{"compound": "Ba5Ta2O9Cl2", "space_group": "P63/mmc", "method": "r2SCAN", "gap slope with pressure [meV/GPa]": 1.7, "calculated gap slope with log volume [eV]": -0.10, "calculated least direct gap slope with log volume [eV]": -0.10, "hydrostatic bulk modulus [GPa]": 55.3}